{"formula": "hydroxylated (101) face of α-cristobalite SiO2 with 4.9 OH nm⁻² present as single silanols", "case": "band of the O-H stretch of weakly hydrogen-bonded OH bonded to Si (the higher in wavenumber of 2 such; 2 modes per cell) at the reacting site before the step O-H* + SiMe2(NMe2)2 → O-SiMe(NMe2)2* + CH4, cell area 1.6 nm²", "xc": "rev-vdW-DF2", "remark": "not checked against measurements", "IR intensity per cell with the field normal to the surface [km/mol]": 5.5}